Relaxed structures from a DFT study of Zn on Hf's site near the interface of amorphous HfO2 on amorphous InGa3Zn2O8

They can include metastable forms and reference structures, such as a clean host or a free molecule. Learned potentials proposed many of the starting structures, and made any amorphous part.

A periodic cell (Ga60Hf79In20O320Zn41, charge +2), relaxed in HSE06:
520
Lattice="11 11 0 -11 11 0 0 0 25.96" pbc="T T T"
O -4.705 8.399 0.031
Ga 0.937 4.87 0.141
Ga 0.861 15.841 0.141
O 0.611 1.304 0.363
O 0.647 12.344 0.421
Ga -9.226 9.341 0.537
Ga 1.807 9.531 0.516
O 3.676 9.795 0.648
O -6.712 10.967 0.648
O 0.836 7.979 0.653
O 4.662 5.148 0.762
O 4.532 16.797 0.765
O -0.642 5.882 0.945
O 4.557 6.585 0.94
O -7.598 8.457 0.902
O 6.39 9.146 0.893
O 0.355 19.154 0.878
Zn -6.213 12.877 0.951
Zn 4.73 13.354 1.025
O -0.798 16.858 0.975
In -1.191 2.407 1.095
O 7.477 10.067 1.141
In -1.268 13.406 1.066
O -3.269 9.954 1.328
Zn 7.24 12.053 1.631
O 1.796 16.53 1.616
O 1.907 5.459 1.697
O -3.739 5.919 1.723
Zn -3.726 11.819 1.69
O -3.824 16.662 1.741
Zn -3.88 8.005 1.808
In -1.158 20.75 1.791
In -1.22 9.857 1.876
O -9.918 10.373 1.94
Zn 6.913 7.561 1.984
O 0.976 10.364 1.974
Ga -6.519 9.763 2.089
Ga -9.553 12.259 2.11
O 3.206 12.941 2.084
Ga 0.602 6.782 2.196
Ga 4.655 9.707 2.213
Ga 1.377 12.293 2.159
O -7.815 12.999 2.168
O -4.719 13.486 2.196
O 6.265 13.733 2.158
Zn 5.759 15.742 2.16
Ga 0.499 17.763 2.241
O -1.856 7.809 2.336
Zn -5.234 15.361 2.346
O -2.143 18.9 2.313
O 0.572 2.944 2.389
O 9.231 11.751 2.38
O 0.677 14.05 2.423
In 3.452 17.77 2.447
O -2.038 3.73 2.524
Ga -2.011 5.636 2.517
O -1.621 11.884 2.51
Ga -2.086 16.524 2.517
O -2.013 14.662 2.6
Zn 2.63 3.798 2.684
Zn 2.588 14.839 2.701
In 3.454 6.678 2.805
O -5.79 8.067 2.852
O 5.784 11.112 2.897
O -5.235 10.995 2.987
O 1.79 7.924 3.052
O 5.156 8.043 3.069
O 1.708 18.841 3.111
O 4.193 15.878 3.354
O 4.221 4.807 3.501
O -0.307 5.787 3.514
O -7.657 10.156 3.485
O 3.399 10.18 3.506
O -0.432 16.818 3.554
Ga -9.478 9.646 3.732
Zn -6.915 11.994 3.704
Zn 4.025 12.018 3.718
Zn -3.307 13.723 3.7
Zn 7.652 13.941 3.672
Ga 1.557 9.688 3.752
Ga 0.142 4.024 3.859
Ga 0.144 15.074 3.903
O -0.668 20.629 3.929
O -0.697 9.665 4.027
O -9.83 11.741 4.077
O 1.225 11.758 4.085
O -2.874 17.103 4.228
O -2.728 6.038 4.291
Ga 6.774 10.743 4.408
In -1.906 7.957 4.502
Ga -4.238 10.628 4.458
In 10.096 11.763 4.487
In -1.892 18.948 4.457
O 1.858 4.051 4.585
O -3.876 8.864 4.63
In -0.877 11.777 4.55
O 1.874 15.308 4.567
Ga -5.557 7.89 4.701
O 7.185 8.991 4.659
Ga 5.616 8.007 4.859
O -2.963 11.964 4.941
O 8.033 12.027 4.907
O 3.479 17.895 4.864
O -0.814 2.95 5.014
O 3.197 6.682 5.005
O -0.752 13.955 5.05
O -4.401 14.604 4.99
O 6.607 14.622 5.067
Ga 3.446 16.056 5.165
Ga 3.349 4.87 5.272
O -7.269 12.956 5.276
O 3.687 13.021 5.252
Ga -3.79 16.209 5.517
Ga -3.74 5.227 5.553
O 1.622 9.264 5.582
O 1.601 20.261 5.573
O -5.068 6.458 5.694
O 5.876 6.453 5.716
O 5.86 11.23 5.918
O -5.106 11.207 5.966
In -9.074 12.273 5.996
In 1.935 12.282 6.049
Ga 2.768 19.011 6.126
Ga 2.719 7.96 6.171
Zn -5.863 13.888 6.152
Zn 5.089 13.943 6.159
O -6.421 8.686 6.322
O 4.547 8.661 6.319
O -1.266 18.882 6.422
O -0.208 0.307 6.532
O -1.248 7.894 6.461
O -0.146 11.339 6.573
Zn 0.032 9.317 6.702
Zn 0.022 20.302 6.697
Ga -0.558 3.387 6.788
Ga -3.542 12.049 6.787
Ga 7.454 12.096 6.761
Ga -0.547 14.396 6.825
O 4.084 15.549 6.827
O 4.104 4.462 6.897
Ga -6.259 10.369 7.103
Ga 4.743 10.364 7.08
O -3.062 16.175 7.229
O 1.044 2.619 7.311
O -0.445 5.128 7.291
O -3.037 5.187 7.272
O 1.08 13.679 7.317
O -0.469 16.145 7.292
Zn -5.334 7.215 7.41
O -7.975 10.996 7.362
O 3.038 10.998 7.374
Zn 5.648 7.128 7.466
O 6.321 13.314 7.546
O -1.919 2.312 7.558
Ga -1.865 6.614 7.63
O -4.643 13.307 7.556
O -1.887 13.309 7.589
Ga -1.886 17.61 7.608
O 8.308 10.741 7.747
O 2.052 18.417 7.704
O 2.014 7.444 7.772
O -2.651 10.726 7.77
O -3.589 7.642 8.219
O 7.407 7.633 8.194
Ga -1.061 11.627 8.219
Ga 9.911 11.627 8.181
Zn 0.911 5.882 8.325
Zn 0.918 16.895 8.287
O -5.192 10.414 8.576
O 5.793 10.391 8.557
In -3.308 3.603 8.674
O 0.407 9.824 8.672
In -3.299 14.602 8.672
O 0.409 20.803 8.652
Ga 4.198 4.631 8.83
Ga 7.443 9.398 8.829
Ga 4.209 15.671 8.774
O 4.532 6.635 8.93
O -6.452 6.654 8.884
Ga -3.547 9.404 8.852
Ga -8.794 10.334 8.886
Ga 2.213 10.341 8.903
Zn 1.768 2.627 9.027
Zn 1.78 13.674 9.039
O 3.778 13.876 9.143
O -0.797 6.892 9.219
Zn -5.514 12.517 9.184
Zn 5.469 12.535 9.165
O -7.227 13.834 9.18
O -0.805 17.898 9.202
Ga 2.852 18.386 9.445
Ga 2.843 7.383 9.485
O 6.017 15.636 9.545
O 2.373 5.443 9.618
O -7.529 9.174 9.556
O 3.461 9.175 9.585
O -4.979 15.629 9.566
O 2.37 16.462 9.599
Ga -0.273 8.7 10.027
O -9.044 11.76 9.972
O 1.959 11.787 9.963
O -1.091 11.986 10.042
O 9.9 11.979 10.01
Ga -0.279 19.692 10.011
O -2.054 9.317 10.126
O 8.938 9.319 10.102
O -3.817 13.053 10.085
O 7.174 13.053 10.076
In -4.678 6.635 10.193
In 6.313 6.625 10.235
O -2.141 4.16 10.438
O -2.14 15.167 10.431
O -4.58 8.831 10.469
O 6.418 8.822 10.457
O 1.336 7.831 10.614
O 1.342 18.835 10.597
Ga -1.449 5.865 10.687
Ga -6.145 9.866 10.692
Ga 4.864 9.875 10.685
O 4.828 11.692 10.747
Ga -1.445 16.869 10.674
O 1.114 3.131 10.758
O -6.158 11.681 10.778
O 1.109 14.153 10.764
Ga -2.688 11.942 11.018
Ga 8.306 11.936 10.998
Zn -10.524 11.444 11.126
Zn 0.498 11.462 11.143
O -2.858 6.859 11.167
In -7.672 12.972 11.211
In 3.329 12.993 11.206
O -2.852 17.864 11.162
Ga 1.841 4.778 11.426
Ga 1.837 15.802 11.418
Zn -3.757 14.479 11.56
Zn 7.247 14.474 11.562
O 3.544 4.003 11.692
O -0.027 5.318 11.69
Ga -3.055 8.811 11.676
Ga 7.948 8.816 11.664
O 3.532 15.014 11.687
O -0.036 16.328 11.7
O 0.078 20.592 11.842
O -5.905 6.658 11.869
O 5.075 6.668 11.896
O 0.098 9.61 11.851
In -0.718 3.141 12.032
In -0.718 14.153 12.053
O -3.304 10.69 12.207
O 7.686 10.688 12.19
O -6.5 9.34 12.39
O 4.538 9.376 12.398
Ga 4.717 5.046 12.549
Ga 1.137 8.038 12.501
O -2.631 13.11 12.499
O 8.375 13.097 12.485
Ga 4.726 16.046 12.53
Ga 1.133 19.03 12.493
O 0.001 1.286 12.816
O 2.111 6.318 12.823
O -0.003 12.3 12.825
O 2.104 17.319 12.824
O -8.173 11.943 12.933
O 2.82 11.956 12.921
O -4.765 15.126 12.981
O 6.217 15.092 12.978
Zn -5.308 8.041 13.196
Zn 5.704 8.06 13.205
O 1.287 3.726 13.324
O 1.28 14.724 13.339
O -0.409 7.409 13.399
O -3.406 8.245 13.361
O 7.608 8.249 13.355
O -0.404 18.408 13.422
Zn -0.605 10.427 13.466
Zn 10.391 10.411 13.464
Zn -7.55 10.209 13.634
Zn 3.455 10.227 13.625
O -1.286 4.194 13.807
O -1.287 15.197 13.837
Hf 0.25 5.526 13.865
Hf 0.251 16.522 13.885
Hf 1.572 1.947 14.094
O 2.112 8.62 14.054
Hf -3.579 11.798 14.094
Hf 7.418 11.798 14.085
Hf 1.573 12.945 14.111
O 2.102 19.609 14.065
O 4.304 5.233 14.391
O 4.296 16.237 14.372
Zn -2.081 7.47 14.524
Zn -2.076 18.474 14.532
Hf 3.183 6.922 14.707
O -2.062 10.687 14.728
O 8.927 10.679 14.72
O -5.261 13.027 14.716
O 5.734 13.015 14.723
Hf 3.177 17.918 14.714
O -6.084 7.934 14.975
O 4.928 7.932 14.977
Hf -5.241 15.016 15.049
O -10.477 10.771 15.066
O 0.548 10.813 15.059
Hf 5.729 15.007 15.05
O -4.875 10.612 15.267
O 6.137 10.613 15.277
O -2.526 13.133 15.344
O 8.48 13.128 15.327
O 1.658 5.682 15.357
O 1.663 16.672 15.378
O -7.701 10.572 15.532
O 3.308 10.578 15.523
O -7.966 13.44 15.494
O 3.038 13.437 15.51
O -3.682 5.051 15.59
O -0.928 5.948 15.606
O -3.654 16.049 15.623
O -0.913 16.941 15.635
O 0.416 2.174 15.754
Hf -1.873 4.088 15.797
O 0.406 13.215 15.764
Hf -1.847 15.079 15.837
Hf 1.578 9.458 16.144
Hf 9.944 11.84 16.101
Hf -1.048 11.856 16.106
Hf -6.399 11.98 16.102
Hf 4.609 11.975 16.122
O -3.046 7.896 16.151
Hf -9.427 9.446 16.154
O -3.033 18.883 16.169
Hf -4.837 8.852 16.43
Hf 6.173 8.853 16.43
O 2.709 7.678 16.591
O 2.699 18.664 16.61
O -0.003 8.112 16.699
O -0.004 19.106 16.736
O -0.048 4.107 17.042
O 5.414 14.947 17.043
O -5.579 14.959 17.04
Hf 1.827 2.979 17.143
Hf 0.673 6.2 17.065
O -0.036 15.12 17.091
Hf 0.682 17.197 17.093
Hf 1.835 13.992 17.163
O -0.896 10.387 17.496
O 10.094 10.38 17.508
O -5.52 7.174 17.551
O 5.494 7.183 17.559
O -5.061 12.186 17.607
O 5.953 12.206 17.627
O -2.562 4.271 17.711
Hf -1.864 8.495 17.734
Hf -4.158 5.613 17.805
O -2.544 15.286 17.761
Hf -4.147 16.617 17.815
Hf -1.865 19.487 17.759
O -1.475 1.834 17.878
O -6.055 9.688 17.941
O -3.514 9.688 17.901
O 4.942 9.712 17.917
O 7.484 9.68 17.911
O -8.834 10.067 17.9
O 2.162 10.091 17.882
O -1.457 12.847 17.881
O -7.507 12.861 17.876
O 3.506 12.872 17.896
O 2.171 4.822 17.992
O 2.175 15.832 18.032
Hf -7.32 8.074 18.436
Hf 3.683 8.075 18.423
O 1.046 1.76 18.552
O 1.066 12.777 18.569
O -2.763 6.844 18.673
O -2.769 17.848 18.723
Hf -5.72 13.823 18.778
Hf 5.276 13.833 18.809
Hf -0.95 3.649 18.886
O -0.251 5.756 18.893
Hf -0.936 14.662 18.93
O -0.251 16.776 18.941
O 1.661 7.505 18.975
O 1.652 18.516 19.017
Hf -4.595 10.919 19.211
Hf 6.397 10.926 19.206
Hf -0.925 11.423 19.246
Hf 10.071 11.429 19.247
Hf -8.338 11.491 19.301
Hf 2.672 11.485 19.31
O -4.881 15.731 19.446
O 6.082 15.754 19.438
O -0.862 8.424 19.537
O -0.887 19.434 19.584
O 3.846 6.444 19.654
O 3.83 17.439 19.671
O -4.091 13.084 19.786
O 6.901 13.09 19.827
Hf 1.783 5.616 19.896
Hf 1.772 16.628 19.936
O -6.382 11.918 19.982
O 4.623 11.922 20.006
O -7.745 9.398 20.11
O 3.252 9.403 20.079
O -2.637 10.802 20.111
O 8.357 10.798 20.11
O -10.231 10.773 20.165
O 0.783 10.777 20.157
O 0.727 3.895 20.302
O -2.148 4.521 20.26
O 0.745 14.903 20.338
Hf -1.539 6.506 20.422
O -1.112 13.08 20.444
O -6.82 14.432 20.381
O 4.192 14.433 20.447
O -2.093 15.541 20.368
O -1.14 2.082 20.464
Hf 0.968 8.761 20.5
Hf -1.565 17.527 20.478
Hf 0.959 19.774 20.522
O 6.137 9.742 20.926
O -4.854 9.752 20.945
O -8.647 12.592 21.118
O 2.371 12.578 21.148
Hf 4.744 5.303 21.151
O 0.409 6.776 21.245
Hf 4.732 16.329 21.168
O -2.935 7.7 21.317
Hf -3.442 14.279 21.262
Hf 7.598 14.286 21.275
O 0.378 17.794 21.308
O -2.959 18.69 21.399
Hf 0.558 2.305 21.516
Hf 0.576 13.281 21.517
O 2.662 5.575 21.714
Hf 4.367 9.004 21.849
Hf -2.876 9.64 21.804
Hf 8.084 9.636 21.776
O 2.652 16.637 21.77
Hf -6.621 9.049 21.854
O -0.723 9.503 21.91
Hf -6.791 12.981 21.941
O -4.385 4.904 22.003
O -5.701 7.186 22.001
O 5.288 7.166 22.006
Hf 4.212 12.988 21.992
O -4.367 15.926 21.998
O -0.751 20.496 21.964
O 2.288 8.411 22.133
O 2.238 19.467 22.183
O -1.88 5.719 22.457
O 4.201 10.927 22.543
O -6.767 10.958 22.523
O -4.771 13.127 22.49
O 6.213 13.125 22.55
O -1.921 16.788 22.689
O -6.761 14.912 22.816
Hf -3.754 6.695 22.93
O -2.309 13.784 22.881
O 4.213 14.958 22.891
O -2.352 2.867 22.962
Hf 1.625 6.732 23.048
Hf -3.844 17.696 23.039
O 0.442 3.471 23.125
O 0.526 14.464 23.133
Hf 1.586 17.8 23.085
O 0.426 0.933 23.216
O 0.38 11.971 23.213
O 8.636 10.851 23.442
O -3.793 8.711 23.492
O 7.094 8.822 23.523
O -2.31 10.737 23.518
Hf -0.303 10.15 23.731
Hf -1.31 15.27 23.817
Hf -0.317 21.162 23.753
Hf -1.341 4.423 23.878
O 0.297 8.184 23.898
O -6.726 8.929 24.01
O 4.295 8.891 23.966
O -7.859 12.697 24.013
O 0.259 19.206 24.017
O 3.188 12.675 24.062
O 5.74 5.901 24.445
O 3.006 6.194 24.401
Hf -3.901 13.176 24.378
Hf 7.077 13.345 24.406
O 3.065 17.397 24.439
O 0.299 5.781 24.491
O -5.223 6.01 24.464
Hf 3.886 10.754 24.519
Hf -7.082 10.866 24.546
O 0.243 16.805 24.55
Hf 1.25 2.184 24.652
Hf 4.132 4.442 24.689
O -2.478 6.618 24.728
O -4.902 11.281 24.688
Hf 1.299 13.122 24.661
Hf 4.087 15.57 24.72
O 1.765 10.388 24.846
O -9.104 10.266 24.936
O 5.866 11.371 24.945
Zn 4.465 7.348 25.006
Hf 7.526 10.149 24.985
O -2.944 14.933 25.017
O -2.79 17.882 24.955
O -2.987 4.005 25.068
Hf -3.472 9.942 25.138
Hf -0.746 7.393 25.399
Hf -6.361 7.5 25.369
O -5.567 13.93 25.35
O 5.41 14.152 25.406
Hf -0.931 18.347 25.407
O -0.328 3.518 25.542
O 2.326 3.77 25.464
O -0.321 14.477 25.534
O 2.332 14.813 25.458
O -1.46 20.518 25.521
O -1.323 9.424 25.558
Zn -3.791 5.59 25.803
O 8.173 12.309 25.805
Zn -3.909 16.396 25.794
O -2.774 12.288 25.889
